Simulation summary

Within DFT (PBEsol), FePt3Ni3 (No. 160) is found to have a volume of 12.9 Å³/atom.
AgHg2GaSe4 (I-42m) was studied in DFT (r2SCAN), where its volume equals 27.2 Å³/atom.
AuNiBi2 (No. 164) was studied in DFT (PBEsol), where its volume equals 21.9 Å³/atom.
Within DFT (r2SCAN), InSn (No. 141) is found to have a volume of 26.8 Å³/atom.
Mn3Co4Ga (No. 139) was studied in DFT (r2SCAN), where its volume equals 11.4 Å³/atom.
BaCuAlSi2 (I-4m2) was studied in DFT (PBEsol), where its volume equals 19.2 Å³/atom.
Within DFT (PBEsol), LaPtPdGa2 (No. 129) is found to have a volume of 19.1 Å³/atom.
SrCaMg4Ag8 (No. 123) was studied in DFT (PBEsol), where its volume equals 20.2 Å³/atom.
Within DFT (r2SCAN), SrNiCu2 (R-3m) is found to have a volume of 19.0 Å³/atom.
Within SevenNet-l3i5 (machine-learned potential), RbCuF3 (No. 140) is found to have a volume of 15.1 Å³/atom.
Within r²SCAN-L, K2LiHgF6 (No. 225) is found to have a volume of 14.4 Å³/atom.
RhCo6Pt (No. 123) was studied in DFT (PBEsol), where its volume equals 11.5 Å³/atom.